Simulation summary

At the HSE level, Eu<sub>4</sub>Zn<sub>7</sub>CuGa<sub>8</sub> [#121] (remark: not the ground state; doubtful: it includes the strain energy of another functional's geometry) shows an energy relative to the composition-weighted average of EuCu<sub>2</sub>Ga<sub>2</sub> and EuZn<sub>2</sub>Ga<sub>2</sub> in their P4/nmm forms of 4.569 meV/atom.